| Crystal | Case | Method | Remark | Result |
|---|---|---|---|---|
| adsorbate-free Ge(100) reconstructed p(2×2) with buckled dimers | reaction Ti(NMe2)4 → Ti(NMe2)3* + NMe2* (dissociative adsorption), cell cross-section 1.28 nm² parallel to the surface | HSE06-D3(BJ)//r2SCAN+rVV10 | not checked against measurements | energy change on going from the separated reactants to the product -2.12 eV; energy of the product at the best site found, relative to the separated reactants -2.61 eV |
| Cl-terminated Si₀.₅Ge₀.₅(100)-(2×1) with one Cl per dimer atom | etch step (*Si)GeCl3 → *SiCl + GeCl2(g) (GeCl2 leaving; once the site has reacted with 2 Cl2), at the Ge that starts bonded to Cl at 2.18, Cl at 2.18, Cl at 2.20, Cl at 2.77 and Si at 2.53 Å, whose 2.18 Å bond breaks, whose 2.53 Å bond breaks, 1.22 nm² cell | RPBE//r2SCAN+rVV10 | r2SCAN+rVV10 missed its lab check on barriers; a lower path may exist; includes the strain of a crowded layer; may include the relief of strain in an etched pit; one random arrangement of the alloy; other bonds change too | energy barrier for the back reaction from the adsorbed product complex 1.89 eV |
| amorphous indium-gallium oxide (1:2 In:Ga) | Ga atom (with a share of the trapped electrons; neighbours O at 1.87, 1.99, 2.02 and 2.02 Å; nearest metal In at 2.96 Å; 1.79 Å from the defect) at an O vacancy (charge 0; the missing O was bonded to 3 In and 1 Ga; nearest metals Ga at 1.8 Å, In at 2.0 Å, In at 2.0 Å, In at 2.8 Å and In at 3.6 Å) | HSE06 ΔSCF on r2SCAN geometries | not checked against measurements; a learned potential made the glass | EB(Ga 2p) − ⟨EB(Ga 2p, defect-free film)⟩ -0.04 eV |
| Si₃N₄ on (001)-oriented Si | Si atom (bonded to 1 H at 1.56 Å and 3 Si at 2.30 to 2.37 Å; bonded to the added H; 2.7 Å into the Si from the interface) at interstitial H (charge +1; 2.2 Å into the Si from the interface) in a stack | r2SCAN ΔSCF on HSE06 geometries | atoms' shifts narrowly missed their lab check; one small model of the interface; the frozen core made Si's shifts 12% too large in test molecules | Si 2p core-level shift relative to the mean binding energy inside defect-free Si 0.67 eV |